DFT results

tetragonal CaLa<sub>2</sub>In (P4/mmm, tetragonal) by HSE06 (remark: doubtful: it includes the strain energy of another functional's geometry) => formation energy from the elements -0.24 eV/atom
Hf2SnN MAX phase (P63/mmc) by r2SCAN+SOC => N(E) within ~0.2 eV of E<sub>F</sub> 0.372 states/eV per atom
tetragonal K<sub>2</sub>BeGeTe<sub>4</sub> (I-4, tetragonal) by PBEsol => theoretical smallest valence-to-conduction band gap at the same k-point 1.344 eV
GeSi5C2 (Amm2) by PBEsol => average volume per atom 15.0 Å³/atom
tetragonal GaAl<sub>2</sub>P<sub>2</sub>As (I-4m2, tetragonal), +4.5% uniaxial strain parallel to [110] by PBEsol+D3 => average volume per atom 21.3 Å³/atom
NbVMo4 (Cmmm) by HSE06 => formation energy from the elements -0.11 eV/atom
rhombohedral BaZnS<sub>2</sub>O<sub>8</sub> (R-3, rhombohedral) by HSE06+BSE => binding energy of the first direct exciton 1.101 eV, refractive index n at 589 nm with electron-hole interaction 1.757
trigonal CaMg<sub>2</sub>P<sub>2</sub> (P-3m1, trigonal) by r2SCAN => formation energy from the elements -1.14 eV/atom
rhombohedral MgGe<sub>2</sub> (R-3m, rhombohedral), using the MgSi<sub>2</sub> cell parameters by LDA => theoretical band gap 0.00 eV
CsAu (Cmcm) by vdW-DF-cx => formation energy from the elements -0.34 eV/atom
SrRhSn (P4/nmm), +1% uniaxial strain along [110] by r2SCAN (remark: without LO-TO splitting) => ω<sub>max</sub>(Γ) 185 cm⁻¹
monoclinic Ag<sub>2</sub>CdSnSTe<sub>3</sub> (Cm, monoclinic), -2% uniaxial strain parallel to [010] by PET-OMat-S (machine-learned potential) (remark: without LO-TO splitting) => ω<sub>max</sub>(Γ) 271 cm⁻¹